## α-quartz GeO2, migration of the sodium interstitial, q = +1
r2SCAN results
remark: 1 of the search's elastic bands or relaxations gave no result, which could hide a lower path
migration barrier (along [0 0 1]): 0.09 eV
upper bound on the migration barrier (in all three dimensions): 1.31 eV

## corundum Al2O3, migration of the gallium interstitial, q = +3
RPA+ on r2SCAN's orbitals results
remark: this method missed its lab check
migration barrier (in all three dimensions): 2.86 eV

## SiC, He migration by the interstitial mechanism, 3C, charge 0
HSE06 results
remark: this method missed its lab check
migration barrier (in all three dimensions): 1.57 eV

## HfSiO4 [I41/amd], Br migration by the interstitial mechanism, zircon-type, charge +1
HSE06 results
migration barrier (along [0 0 1]): 0.29 eV

## zinc-blende BN, migration of the bromine interstitial, q = -1
RPA+ on HSE06's orbitals results
remark: this method missed its lab check
migration barrier (in all three dimensions): 4.06 eV

## AlAs [F-43m], Sb migration by the vacancy mechanism, zinc-blende, on As's site, paired with a vacancy of As, charge -1
r2SCAN results
migration barrier (in all three dimensions): 2.71 eV
top of the highest hop in which the guest moves: 2.33 eV

## monoclinic ZrO2, diffusion of the N(O)-V(O) complex, q = -1
RPA+ on r2SCAN's orbitals results
remark: this method missed its lab check
migration barrier (along [0 1 0]): 2.79 eV

## polar orthorhombic HfO2, migration of the carbon interstitial, q = -2
RPA+ on HSE06's orbitals results
remark: In earlier runs, with structures that HSE06 relaxed itself, its barrier was 1.23 eV, so r2SCAN's may not suit this or the later methods; this method missed its lab check
migration barrier (along [0 0 1]): 1.20 eV

## diamond-cubic C, migration of the calcium interstitial, q = +2, unpaired electrons: 2
r2SCAN results
remark: In r2SCAN a form with the displaced host atom further from the guest, or the host further rearranged, lies up to 0.6 eV below the lowest compact form; If the spin changes on the way, to 0 unpaired electrons, the barrier in r2SCAN could be as low as 2.29 eV, or lower if opposite spins part; If the spin changes on the way, to 0 unpaired electrons, the barrier in HSE06 could be as low as 2.50 eV, or lower if opposite spins part
migration barrier (in all three dimensions): 2.46 eV

## bixbyite In2O3, migration of the zinc interstitial, q = +2
HSE06 results
remark: this method missed its lab check
migration barrier (in all three dimensions): 0.43 eV

## GaN, P migration by the interstitial mechanism, wurtzite, charge -1
RPA+ on HSE06's orbitals results
remark: In r2SCAN a form with the displaced host atom further from the guest, or the host further rearranged, lies up to 0.5 eV below the lowest compact form; In earlier runs, with structures that HSE06 relaxed itself, its barrier was 1.66 eV, so r2SCAN's may not suit this or the later methods; this method missed its lab check
migration barrier (within the (0 0 1) plane): 1.27 eV

## zinc-blende ZnS, migration of the arsenic interstitial, q = -1
HSE06 results
remark: this method missed its lab check
migration barrier (in all three dimensions): 0.52 eV